First-principles data

Interstitial molybdenum (Mo_{i}) in wurtzite AlN (neutral) was studied in r²SCAN, where its on-site spring constant k_min of molybdenum in the most compliant direction equals 29.0 eV/Å², its on-site force constant of Mo along the intermediate principal axis equals 51.8 eV/Å² and its on-site force constant of Mo along the stiffest direction equals 51.8 eV/Å².